{"formula": "Cr3 Ni2 O12 Rb2", "sg": "P213, cubic", "xc": "r²SCAN+U", "shear modulus [GPa]": 36, "Young's modulus [GPa]": 88}
{"formula": "Ag3 Cu12 Na1 O8", "sg": "R-3m, rhombohedral", "xc": "r²SCAN+U", "shear modulus [GPa]": 6, "Young's modulus [GPa]": 16}
{"formula": "Ac2 Bi4 Sb2 Sc3 Th1", "sg": "C2/m, monoclinic", "xc": "r2SCAN", "shear modulus [GPa]": 33, "Young's modulus [GPa]": 84}
{"formula": "Co4 Ga1 Li1 O8", "sg": "F-43m, cubic", "xc": "r²SCAN+U", "shear modulus [GPa]": 97, "Young's modulus [GPa]": 252}
{"formula": "Cu3 Mg1", "sg": "P63/mmc, hexagonal", "xc": "r2SCAN", "shear modulus [GPa]": 38, "Young's modulus [GPa]": 102}
{"formula": "nickel metasilicate", "sg": "R-3, rhombohedral", "xc": "r²SCAN+U", "shear modulus [GPa]": 132, "Young's modulus [GPa]": 334}
{"formula": "Bi1 Sb2 Y3", "sg": "Immm, orthorhombic", "xc": "r2SCAN", "shear modulus [GPa]": 39, "Young's modulus [GPa]": 96}
{"formula": "Hf1 Li2 Mg1 N7 Y2 Zr2", "sg": "R3m, rhombohedral", "xc": "r2SCAN", "shear modulus [GPa]": 132, "Young's modulus [GPa]": 317}
{"formula": "Ge1 Li1 O4 Rh1", "sg": "Imma, orthorhombic", "xc": "r2SCAN", "shear modulus [GPa]": 82, "Young's modulus [GPa]": 208}
{"formula": "Rh11VO18", "sg": "P3", "xc": "r²SCAN+U", "shear modulus [GPa]": 108, "Young's modulus [GPa]": 283}
{"formula": "Ca1 O3 Sc2", "sg": "Immm, orthorhombic", "xc": "r2SCAN", "shear modulus [GPa]": 107, "Young's modulus [GPa]": 263}
{"formula": "Ti2Pt2AlSb", "sg": "I-42d", "xc": "PBEsol", "shear modulus [GPa]": 63, "Young's modulus [GPa]": 166}
{"formula": "Au3 Ba2 Zn1", "sg": "Fmmm, orthorhombic", "xc": "r2SCAN", "shear modulus [GPa]": 14, "Young's modulus [GPa]": 38}
{"formula": "Ca1 Cd1 S2", "sg": "R-3m, rhombohedral", "xc": "r²SCAN+rVV10", "shear modulus [GPa]": 35, "Young's modulus [GPa]": 91}
{"formula": "Bi1 Nb1 Ni1 O6 Pb1", "sg": "R3, rhombohedral", "xc": "r²SCAN+U", "shear modulus [GPa]": 47.7, "Young's modulus [GPa]": 127}
{"formula": "CuGaGe2P4", "sg": "P-42m", "xc": "r²SCAN+rVV10", "shear modulus [GPa]": 59, "Young's modulus [GPa]": 146}
{"formula": "LaAgO2", "sg": "R-3m", "xc": "r2SCAN", "shear modulus [GPa]": 23, "Young's modulus [GPa]": 64}
{"formula": "Cu1 O5 Pd4", "sg": "P42/m, tetragonal", "xc": "r²SCAN+U", "shear modulus [GPa]": 38, "Young's modulus [GPa]": 106}
{"formula": "V3Cr3C", "sg": "Fd-3m", "xc": "r2SCAN", "shear modulus [GPa]": 137, "Young's modulus [GPa]": 350}
{"formula": "erbium oxyselenide", "sg": "P-3m1, trigonal", "xc": "r2SCAN", "shear modulus [GPa]": 73, "Young's modulus [GPa]": 184}
{"formula": "Ag2 Ca1 O12 Sc2 Si1 V2", "sg": "I41/acd, tetragonal", "xc": "r2SCAN", "shear modulus [GPa]": 46, "Young's modulus [GPa]": 122}
{"formula": "Ir1 Os4 Re2", "sg": "P63/mmc, hexagonal", "xc": "r2SCAN", "shear modulus [GPa]": 254, "Young's modulus [GPa]": 632}
{"formula": "Al3 Li2 O6 Pt1", "sg": "R-3m, rhombohedral", "xc": "PBEsol", "shear modulus [GPa]": 108, "Young's modulus [GPa]": 267}
{"formula": "Be1 Ir3 Ru1 Si2", "sg": "Pnma, orthorhombic", "xc": "r2SCAN", "shear modulus [GPa]": 125, "Young's modulus [GPa]": 325}